Simulation summary

orthorhombic titanium disilicide [#70], free-standing (010) nanofilm (thickness 0.62 nm), a < b < c, 9 atomic layers thick, both surfaces Si-terminated and cut 0.72 Å above the next Ti layer, ordered O adlayer of 4.9 atoms/nm² on the top surface | DFT (r2SCAN) (remark: this method missed its lab check on elements' work functions) | electron work function W, mean of the top and bottom sides 4.87 eV
CH adsorbed on Ir(100), lateral cell area: 1.19 nm² | rev-vdW-DF2 | Φ(θ = 10.1 nm⁻²) 4.08 eV | mean net charge per adsorbate from Bader analysis, coverage 10.1 per nm² -0.37 e | Φ(θ = 11.8 nm⁻²) 3.78 eV | mean net charge per adsorbate from Bader analysis, coverage 11.8 per nm² -0.35 e | Φ(θ = 13.4 nm⁻²) 3.46 eV | mean net charge per adsorbate from Bader analysis, coverage 13.4 per nm² -0.32 e
Nb(110) + 9.8 H/nm² (adsorbed on the bare surface), A = 0.92 nm² per surface cell | r2SCAN+rVV10 (remark: this method missed its lab check on level shifts) | WF 4.44 eV | change in surface work function compared with the surface before modification -0.25 eV
cubic purple plague [#225], free-standing (111) nanofilm (thickness 1.04 nm), 9-atomic-layer slab, Al-terminated on both sides, unrelaxed spacing of 0.87 Å to the subsurface Au layer | PBEsol on rescaled r2SCAN geometries (remark: this method missed its lab check on elements' work functions) | work function Φ 4.19 eV
cubic tantalum nitride [#225], free-standing (111) nanofilm (thickness 2.92 nm), 23 atomic layers, symmetric Ta termination | PBEsol on rescaled r2SCAN geometries (remark: this method missed its lab check on elements' work functions) | work function Φ 5.03 eV
Ni [Fm-3m], free-standing 0.73 nm thick (110) film, 6 atomic layers | r2SCAN on rescaled PBEsol geometries (remark: this method missed its lab check on elements' work functions) | work function Φ 4.12 eV
cubic cobalt monosilicide [#198], free-standing (100) nanofilm (thickness 1.75 nm), thickness 32 atomic layers, each face terminated by Co and Si and cut 0.87 Å above the subsurface Co/Si layer, ordered O adatoms on the top face only, areal density 5.2 nm⁻² | PBEsol on rescaled r2SCAN geometries (remark: this method missed its lab check on elements' work functions) | electron work function W, mean of the top and bottom sides 4.95 eV
one Hf atom on free-standing monolayer 1H-TaS2 with O in place of one S of the upper face, where it lands from above, in a periodic sheet of 48 atoms | rev-vdW-DF2 | electron work function at the surface on the atom's side 5.19 eV